Computed values

## TiAl4 (C2/m), (100) surface, 3.6 Å film
PBE results
mean distance to the nearest neighbour: 2.783 Å
distance between the film's outermost nuclei: 2.501 Å
shortest distance between two atoms: 2.773 Å

## Fe₂PtNi₉(0001) slab (P-3m1), 12.4 Å slab
PBE results
mean distance to the nearest neighbour: 2.501 Å
distance between the film's outermost nuclei: 10.32 Å
shortest distance between two atoms: 2.473 Å

## GeSe₂(010) slab (Fdd2), 15.5 Å slab
LDA results
mean distance to the nearest neighbour: 2.364 Å
distance between the film's outermost nuclei: 14.49 Å
shortest distance between two atoms: 2.347 Å

## Cd₂Zn₃S₃Se₂(11-20) slab (R3m), 4.0 Å slab
PBEsol results
mean distance to the nearest neighbour: 2.311 Å
distance between the film's outermost nuclei: 2.545 Å
shortest distance between two atoms: 2.239 Å